beta-gallium(III) oxide, Li–S defect pair (Li$_{\mathrm{Ga}}$–S$_{\mathrm{O}}$), lowest-energy configuration for each charge state / DD-r2SCAN (remark: not checked against measurements) / trap level E$_t$ − E$_v$ (0/-2): 3.21 eV / linear pressure coefficient of ε(0/-2) − E$_{VBM}$: 10 meV/GPa / pressure derivative of the (0/-2) level depth below the conduction-band minimum: 35 meV/GPa